DFT results

We ran r²SCAN+rVV10 on K2NdTbSe4 (space group P2/m, #10) and found that its electron DOS mass m_de is 0.99 m_0, its electron effective density of states (Nc) at 300 K is 2.5e+19 cm^-3, its energy distance from the lowest conduction band to the next is 0.03 eV, its hole effective mass is 0.73 m_0, its valence band DOS mass is 1.4 m_0 and its effective density of states in the valence band at 300 K is 4e+19 cm^-3.
We ran r²SCAN+SOC on SrMgF4 (space group P21/c) and found that its spin-splitting energy ΔE (VB) is 0.00 meV, its α (VB spin splitting) is 0.00 eV Å, its spin splitting Δ_CB is 0.00 meV and its CB spin-splitting coefficient α is 0.00 eV Å.
When Zr3Zn3Al2 (space group Cmcm) is calculated with r²SCAN, the E_form is -0.42 eV atom⁻¹.
We ran r²SCAN+rVV10 on C11H8IN3O2 (space group P-1, #2) and found that its minimum C–I interatomic distance is 2.07 Å.
We ran HSE06 on NaScVF6 (space group P42nm) and found that its theoretical min. direct gap is 3.76 eV.
We ran r²SCAN on Sr2IrPtSn4 (space group Amm2, #38) and found that its stiffness matrix element C44 is 25.4 GPa, its stiffness matrix element C55 is 25.0 GPa and its stiffness matrix element C66 is 60.8 GPa.
We ran r²SCAN+rVV10 on CsCuHfTe2Se (space group P2_1/m, #11) and found that its average Cs Bader charge is 0.77 e, its average Cu Bader charge is 0.18 e, its average Hf Bader charge is 1.96 e, its average Te Bader charge is -0.87 e and its average Se Bader charge is -1.17 e.
When Sc4Rh2Pd3 (space group P-3m1, #164) is calculated with r²SCAN, the Sc 3d partial density of states at the Fermi level per eV per Sc atom is 0.56, the Rh 4d partial density of states at the Fermi level per eV per Rh atom is 0.35 and the Pd 4d partial density of states at the Fermi level per eV per Pd atom is 0.20.
When Ag5Au4Sb (space group P-1, #2) is calculated with r²SCAN, the g(E_F) is 0.24 per eV per atom.
We ran r²SCAN on Sc2Pd6Pt (space group Fmmm, #69) and found that its ε″ (interband, 0.5 eV) is 43, its ε″ (interband, 0.75 eV) is 36, its ε″ (interband, 1 eV) is 22, its ε″ (interband, 1.25 eV) is 18, its ε″ (interband, 1.5 eV) is 24 and its ε″ (interband, 2 eV) is 24.
We ran r²SCAN on Rh4Ge3As (space group Pm, #6) and found that its V_zz at the As nucleus is -9.07 ×10²¹ V/m², its η of the EFG at As is 0.27, its magnitude of e²qQ/h at the As site is 68.2 MHz and its position of the highest-frequency peak in the arsenic NQR spectrum is 34.5 MHz.
When C7H3KN2O6 (space group C2/c, #15) is calculated with r²SCAN+rVV10, the theoretical band gap is 1.99 eV.